| crystal | space group | system | functional | remark | result |
|---|---|---|---|---|---|
| Si(100)-(2×1), with one NH2 and one H on each dimer, and every NH2 on the same side of the row | - | etch step (*Si)2(*SiH)Si(NH2) + HBr(g) → (*Si)2SiBr(NH2) + *SiH2 (HBr breaking the Si-Si dimer bond), 1.18 nm² cell | r²SCAN+rVV10 | - | Si-Br distance at the transition state (a bond that the reaction forms) 3.41 Å; Si-H distance at the transition state (a bond that the reaction forms) 1.77 Å; Br-H distance at the transition state (a bond that the reaction breaks) 1.90 Å; Si-Si distance at the transition state (a bond that the reaction breaks) 2.85 Å; lower bound on the transition state's imaginary frequency 585 cm-1 |
| elementary step SiHN(C(CH3)(NCH3))(CH3)* → SiH* + Me-amd* on the (10-11) surface of ruthenium | - | Me-amd: N,N'-dimethylacetamidinate | harmonic transition-state theory on optB88-vdW//rev-vdW-DF2 | the same calculation in rev-vdW-DF2 missed its lab check on barriers | log10 of the forward rate constant in s⁻¹ (200 °C) 9.3; log10 of the forward rate constant in s⁻¹ (300 °C) 10.0; log10 of the forward rate constant in s⁻¹ (400 °C) 10.4; log10 of the backward rate constant in s⁻¹ (300 °C, per site at unit coverages) 4.8 |
| GaAs | F-43m | ordered alloy with Sb on 1 of 8 As sites, neutral Ga8As7Sb cell of symmetry F-43m, in shear on (111) along [11-2], other stresses relaxed | PBEsol | - | true shear stress (at 21% shear strain) 4.37 GPa; true shear stress (at 24.5% shear strain) 4.53 GPa; true shear stress (at 28% shear strain) 4.49 GPa; true shear stress (at 31.5% shear strain) 4.39 GPa |
| an O vacancy holding one H in amorphous InGaZnO4 (cooled at 270 K/ps) | - | charge -1, with H bonded to Ga at 1.58 Å, and 2.64 Å from the nearest O | r²SCAN | a learned potential made the glass; this method's wavenumbers just missed their lab check | highest harmonic wavenumber of H 1828 cm-1; Bader charge of H -0.45 e |
| α-cristobalite SiO2 (101) with silanol number α_OH = 4.9 nm⁻² (single silanols) | - | N atom (in C12H34N4Zr; bonded to H, 2 C and Zr) of reacted Zr(NEtMe)4 (turned into C12H34N4Zr (with H2 from the slab, on O)), coverage 0.61 per nm² | r²SCAN+rVV10 | other products may be lower | bond length N-H 1.02 Å; bond length N-C 1.48 Å; bond length N-Zr 2.41 Å; height above the adsorbate-free surface's top heavy atom 1.6 Å |
| the reaction AlH3(N(CH3)3)* → AlH2(N(CH3)3)* + H* on Al-terminated θ-CuAl2(001) precovered with 2.2 acac per nm² | - | 1.83 nm² cell, acac: acetylacetonate | harmonic transition-state theory on optB88-vdW//rev-vdW-DF2 | the same calculation in rev-vdW-DF2 missed its lab check on clean surfaces' barriers; the layer has a lower arrangement that the search missed; the barrier may be too high, as the path starts above the reactants' lowest state; the layer rearranges into a higher form than its reference, and a lower one may exist; may be too fast, as any rise to the separated fragments isn't counted | log10 of the reaction probability per collision from the gas (300 °C, if the layer doesn't block it) -4.1 |
| reaction Ta(N(CH3)2)2* + H* → Ta(N(CH3)2)* + HN(CH3)2* on Si-terminated TaSi2(10-12) | - | - | RPBE//rev-vdW-DF2 | this method puts whole depositions too far uphill | reaction energy (each species adsorbed separately) 0.05 eV |
| amorphous HfO2 with 6.7 OH per nm² | - | reaction O-H* + Hf(MeCp)2Me(OMe) → O-Hf(MeCp)2Me* + MeOH (Hf(MeCp)2Me(OMe) = methoxo(methyl)bis(methylcyclopentadienyl)hafnium) at a full inhibitor layer of (dimethylamino)trimethylsilane (bound by SiMe3(NMe2) + H* → SiC3H9* + C2H7N; 2.5 per nm²), 1.19 nm² cell | ωB97M-V//r²SCAN+rVV10 | not checked against measurements; a surface atom is drawn up, over an unknown barrier; an unconfirmed saddle; one patch of a glass that a learned potential made | transition-state energy (relative to the separated reactants) 1.39 eV; activation barrier (from the adsorbed state) 2.41 eV; shift of the transition-state energy by the inhibitor (inhibited less uninhibited surface, each at its best site) 2.14 eV |
| NH* → H* + N* on the Si-terminated C49-TiSi2(021) surface (a < c < b) | - | - | harmonic transition-state theory on rev-vdW-DF2 | this method missed its lab check on barriers | log10 of the forward rate constant in s⁻¹ (200 °C) 0.6; log10 of the forward rate constant in s⁻¹ (300 °C) 2.8; log10 of the forward rate constant in s⁻¹ (400 °C) 4.3; log10 of the backward rate constant in s⁻¹ (300 °C, per site at unit coverages) 1.1 |
| bare copper(111) | - | reaction HfCp2Me2 → Hf(C5H5)2Me* + Me* (HfCp2Me2 = bis(cyclopentadienyl)dimethylhafnium), 0.88 nm² cell | r²SCAN+rVV10 | - | Bader charge of the reacting Hf atom at the transition state 2.10 e; Bader charge of the reacting C atom at the transition state -0.42 e |
| ZrO2 | Pca21 | Be on Zr's site | HSE06 | this charge state isn't settled | distance from the Be atom to its nearest neighbour, O (charge 0) 1.63 Å; displacement of the Be atom from the lattice site (charge 0) 0.83 Å; distance from the Be atom to its nearest neighbour, O (charge -2) 1.55 Å; displacement of the Be atom from the lattice site (charge -2) 1.08 Å |
| bare Mo(110) | - | C atom (bonded to 2 C and F, and to 2 Mo of the surface) of intact adsorbed hexafluorobutadiene, coverage 0.89 per nm² | r²SCAN ΔSCF on r²SCAN+rVV10 geometries | not checked against measurements; at best metastable, as a reacted form is lower | core-level C 1s binding-energy shift (relative to C bonded to 2 C and F in gaseous C4F6, after adding the adsorbate-free surface's work function) -3.65 eV; initial-state part of the C 1s shift (relative to C bonded to 2 C and F in gaseous C4F6, after adding the adsorbate-free surface's work function) -0.03 eV; final-state (screening) part of the C 1s shift (relative to C bonded to 2 C and F in gaseous C4F6, after adding the adsorbate-free surface's work function) -3.62 eV |